Calculated properties

Calculations on Bi₂NiRhO₆ (P2₁/c, monoclinic) with r²SCAN+U yield a ħω_p of 1.35 eV, a Fermi velocity vF (rms) of 1.97 ×10⁵ m/s, a resistivity–mean free path product (ρλ) of 56.0 ×10⁻¹⁶ Ω m², a plasma frequency along the direction where it is lowest of 1.06 eV, a max. plasma freq. of 1.57 eV and a resistivity × MFP along the best axis of 42.9 ×10⁻¹⁶ Ω m². With r2SCAN, we obtain for WFe₄Pt (F4̄3m, cubic) a magnetic moment per atom of 1.44 Bohr magnetons per atom. With r2SCAN, we obtain for ScHf₃Mn₈ (Cm, monoclinic) (remark: metallic, and in good metals electrons carry most of the heat) a B/G of 0.98, a P-wave velocity VP of 4.60 km s⁻¹, a shear wave velocity of 3.03 km s⁻¹, an average sound velocity of 3.32 km s⁻¹, a θ_Debye of 391 K and a minimum lattice thermal conductivity of 0.93 W m-1 K-1. Calculations on KBeVTe₃ (P2₁/m, monoclinic) with r²SCAN+rVV10 yield an unsigned quadrupole coupling constant (QCC) of Be of 0.215 MHz, a highest Be NQR frequency of 0.108 MHz, a principal EFG component Vzz at the V site of 3.96 ×10²¹ V/m², an asymmetry parameter of the electric field gradient at V of 0.31, an unsigned quadrupole coupling constant (QCC) of V of 4.97 MHz and a highest V NQR frequency of 1.06 MHz.